Simulation summary

Compound  Space group  Theory  Result
Al$_4$Nb$_3$Ti  No. 31  r²SCAN  elastic stiffness constant C$_{44}$ 64.6 GPa; elastic stiffness constant C$_{55}$ 93.6 GPa; elastic stiffness constant C$_{66}$ 72.7 GPa
Cu3In2(PO4)4  P21/c  r²SCAN+U  net magnetization 0.00 μ_B/atom
Sn$_2$Ga$_3$In  No. 65  r²SCAN  calculated density 6.88 g/cc
TiNa$_2$Te$_3$O$_{12}$  No. 12  r²SCAN shifted to the HSE06 gap  direct-transition absorption onset at α = 1 × 10⁴ cm⁻¹ 3.99 eV; theoretical absorption onset energy minus bandgap 0.72 eV; direct-transition absorption onset at α = 10 × 10⁴ cm⁻¹ 4.35 eV; absorption coefficient at 589 nm from direct transitions 0.00 per μm; η$_{max}$ of an ideal 0.5 μm thick solar cell (direct transitions only) 0.1 %
AgK$_2$H$_3$  No. 64  r²SCAN  energy offset between the first and second valence bands 0.00 eV
Hf6RuRh5  Cmmm  r²SCAN  optical reflectivity R at 450 nm 34 %; optical reflectivity R at 550 nm 34 %; optical reflectivity R at 633 nm 50 %; optical reflectivity R at 650 nm 53 %
Zn$_3$Ti$_2$Sc  No. 123  r²SCAN  Ti–Zn nearest-neighbor distance 2.72 Å; Sc–Zn nearest-neighbor distance 2.86 Å
ZnCu$_3$Ca$_3$  No. 12  r²SCAN  ε$_2$^inter(3 eV) 5.1; ε$_2$^inter(5 eV) 2.9
KAsH  No. 12  r²SCAN shifted to the HSE06 gap  zero-frequency electronic refractive index 2.19; optical dielectric constant 4.81; index of refraction at 589 nm 2.30; birefringence Δn at long wavelengths 0.340; double refraction for 589 nm light 0.641; direct-transition absorption onset at α = 1 × 10⁴ cm⁻¹ 1.03 eV
Ti13Ge3  Pmm2  r²SCAN  net magnetization 0.020 T; spin polarization at the Fermi level 3 %
BeRh$_3$Ce$_2$  No. 166  r²SCAN  average Bader volume per Ce atom 18.2 Å^3; average Bader volume per Rh atom 20.4 Å^3; average Bader volume per Be atom 3.7 Å^3
Hf$_{15}$SiO$_{32}$  No. 1  r²SCAN+SOC  spin-splitting energy ΔE (VB) 0.00 meV; conduction-electron spin splitting 22 meV; SOC-induced spin-splitting parameter α (conduction band) 0.08 eV Å
Ta$_3$PuRb$_2$O$_{12}$  No. 166  r²SCAN+U  Ta–O nearest-neighbor distance 1.95 Å; Pu–O nearest-neighbor distance 1.99 Å; Rb–O nearest-neighbor distance 3.14 Å
Sr$_6$Te$_5$  No. 12  r²SCAN+rVV10  m$_h$* along [101] 1.5 m0; m$_h$* along [10−1] 7.3 m0; hole eff. mass (b direction) 7.6 m0
BaZr4S8  R-3m  r²SCAN+rVV10  ε$_2$^inter(3 eV) 4.7; ε$_2$^inter(5 eV) 4.1
ScRuH3  Cmc21  r²SCAN  unsigned quadrupole coupling constant (QCC) of Ru 133 MHz; max. NQR freq. (Ru) 38.9 MHz
Ga$_2$AgTe$_4$  No. 111  r²SCAN+rVV10  absorption cross section per unit volume of a small sphere in water from 400 to 700 nm 6.0 μm²/μm³; absorption cross section per unit volume of a small sphere in water from 700 to 1350 nm 10 μm²/μm³
MoTlLiCl$_6$  No. 5  r²SCAN+U+rVV10 shifted to the HSE06 gap  theoretical absorption onset energy minus bandgap 0.15 eV; direct-transition absorption onset at α = 10 × 10⁴ cm⁻¹ 2.98 eV; absorption coefficient at 589 nm from direct transitions 3.8 per μm; η$_{max}$ of an ideal 0.5 μm thick solar cell (direct transitions only) 27.7 %
Fr$_2$O$_2$F$_6$  No. 1  HSE06  theoretical direct band gap 2.90 eV; theoretical band gap with SOC 2.89 eV; theoretical SOC-corrected minimum direct gap 2.89 eV
Al$_2$GaV$_5$  No. 139  r²SCAN  max. atomic-sphere spin moment m$_s$ 0.93 Bohr magnetons; avg. spin splitting (VBM − 1 eV to VBM) 0.162 eV; mean spin-splitting energy over the first 1 eV of the unoccupied bands 0.12 eV; largest transport spin polarization 11 %
SnSc$_6$S$_3$  No. 11  r²SCAN  formation energy per atom -1.39 eV atom⁻¹
Hf2Pd9Al  P4/mmm  r²SCAN  CIE L* 82; CIELAB a* 0.00; colour coordinate b* -2; chroma C* 2
HoSm$_2$Cs$_3$Te$_6$  No. 12  r²SCAN+rVV10  average volume per atom 39.5 A^3/atom
YLa$_2$CaS$_4$  No. 10  r²SCAN  average Bader volume per Ca atom 13.1 Å^3; average Bader volume per La atom 22.9 Å^3; average Bader volume per Y atom 15.5 Å^3; average Bader volume per S atom 28.8 Å^3